Q: What does DFT-r2SCAN give for dilute-limit Ga incorporation in GePtZr (No. 62) (remark: it replaces Ge; with a chemical potential of -0.78 eV for the replaced atom)?
A: The enthalpy of solution from the pure element is -0.63 eV.

Q: What does DFT-r2SCAN give for Cr4GaS8(111) surface (No. 216) (top layer Cr, then 3 S)?
A: The work function is 4.59 eV.